Si(111), with one OH on each top Si atom, ordered monolayer of the silanetriol C18H40O3Si (O-H* + R-Si(OH)3 → O-Si(OH)2R* + H2O, R = octadecyl), 2-molecule cell, 3.13 molecules/nm² / rev-vdW-DF2 (remark: not checked against measurements; the silanes aren't cross-linked) / SAM formation energy per molecule vs the unfunctionalized surface and gas-phase precursor (negative if exothermic): -2.44 eV / grafting energy per unit area from the vapour onto the ungrafted surface (negative = favourable): -7.6 eV/nm²
bare Ag(111) surface, ordered monolayer of the phosphonic acid C11H23O3P (R-PO(OH)2 → RPO3H* + ½ H2, R = undec-10-enyl), 1-molecule cell, 3.47 molecules/nm² / rev-vdW-DF2 (remark: not checked against measurements) / SAM formation energy per molecule vs the unfunctionalized surface and gas-phase precursor (negative if exothermic): -1.88 eV / grafting energy per unit area from the vapour onto the ungrafted surface (negative = favourable): -6.5 eV/nm² / work function of the unfunctionalized surface: 4.81 eV
bare Pt(111) surface, ordered monolayer of the alcohol C4H10O (R-OH → RO* + ½ H2, R = butyl), 1-molecule cell, 5 molecules/nm² / optB88-vdW on rev-vdW-DF2 geometries (remark: not checked against measurements) / SAM formation energy per molecule vs the unfunctionalized surface and gas-phase precursor (negative if exothermic): -0.05 eV
unfunctionalized RuAl(110), ordered monolayer of the thiol C11H22S (R-SH → RS* + ½ H2, R = undec-10-enyl), 1-molecule cell, 3.99 molecules/nm² / optB88-vdW on rev-vdW-DF2 geometries (remark: not checked against measurements; r2SCAN+rVV10's magnetism here may be an artefact) / SAM formation energy per molecule vs the unfunctionalized surface and gas-phase precursor (negative if exothermic): -3.26 eV
bare Rh(111) surface, ordered monolayer of the alkyne C8H6 (R-C≡CH → RCC* + ½ H2, R = phenyl), 1-molecule cell, 3.22 molecules/nm² / rev-vdW-DF2 (remark: not checked against measurements) / SAM formation energy per molecule vs the unfunctionalized surface and gas-phase precursor (negative if exothermic): -2.36 eV / grafting energy per unit area from the vapour onto the ungrafted surface (negative = favourable): -7.6 eV/nm² / work function of the unfunctionalized surface: 5.46 eV
bare Re(0001) surface, ordered monolayer of the phosphonic acid C12H27O3P (R-PO(OH)2 → RPO3H* + ½ H2, R = dodecyl), 1-molecule cell, 3.81 molecules/nm² / optB88-vdW on rev-vdW-DF2 geometries (remark: not checked against measurements) / SAM formation energy per molecule vs the unfunctionalized surface and gas-phase precursor (negative if exothermic): -3.62 eV
bare Al(111), ordered monolayer of the phosphonic acid C12H27O3P (R-PO(OH)2 → RPO3* + H2, R = dodecyl), 4.15 molecules per nm², 2 per cell / rev-vdW-DF2 (remark: not checked against measurements; a thicker slab binds a little more weakly) / SAM formation energy per molecule vs the unfunctionalized surface and gas-phase precursor (negative if exothermic): -4.14 eV / grafting energy per unit area from the vapour onto the ungrafted surface (negative = favourable): -17.2 eV/nm²
bare Cu(100) surface, ordered monolayer of the amine C10H6F17N (R-NH2 → RNH2*, R = 1H,1H,2H,2H-perfluorodecyl), 1-molecule cell, 2.25 molecules/nm² / r2SCAN+rVV10 on rev-vdW-DF2 geometries (remark: not checked against measurements) / SAM formation energy per molecule vs the unfunctionalized surface and gas-phase precursor (negative if exothermic): -1.84 eV / work function of the unfunctionalized surface: 4.65 eV
bare Ta(110), ordered monolayer of the thiol C6HF5S (R-SH → RS* + ½ H2, R = pentafluorophenyl), 3.72 molecules per nm², 2 per cell / optB88-vdW on rev-vdW-DF2 geometries (remark: not checked against measurements; a packing with broken molecules is lower, so the layer may not last) / SAM formation energy per molecule vs the unfunctionalized surface and gas-phase precursor (negative if exothermic): -3.05 eV
clean rutile TiO2(110), ordered monolayer of the phosphonic acid C12H24F3O3P (R-PO(OH)2 → RPO3H* + H*, R = 12,12,12-trifluorododecyl, H* on a surface anion), 3-molecule cell, 3.92 molecules/nm² / BEEF-vdW on rev-vdW-DF2 geometries (remark: not checked against measurements; sensitive to the slab's thickness; not every molecule is bonded to the surface; protons moved, so the layer isn't quite the equation's product) / SAM formation energy per molecule vs the unfunctionalized surface and gas-phase precursor (negative if exothermic): -2.40 eV
unfunctionalized GaN(10-10), ordered monolayer of the phosphonic acid C11H25O3P (R-PO(OH)2 → RPO3H* + H*, R = undecyl, H* on a surface anion), 2-molecule cell, 2.43 molecules/nm² / rev-vdW-DF2 (remark: not checked against measurements; protons moved, so the layer isn't quite the equation's product) / SAM formation energy per molecule vs the unfunctionalized surface and gas-phase precursor (negative if exothermic): -5.84 eV / grafting energy per unit area from the vapour onto the ungrafted surface (negative = favourable): -14.2 eV/nm²
pristine (10-10) surface of wurtzite ZnO, ordered monolayer of the carboxylic acid C12H22O2 (R-COOH → RCOO* + H*, R = undec-10-enyl, H* on a surface anion), 2-molecule cell, 3.98 molecules/nm² / r2SCAN+rVV10 on rev-vdW-DF2 geometries (remark: not checked against measurements) / SAM formation energy per molecule vs the unfunctionalized surface and gas-phase precursor (negative if exothermic): -3.05 eV